Computed values

hexagonal B2NP [P-6m2], under 6 GPa by PBE+D3(BJ) → volume per atom 11 Å^3/atom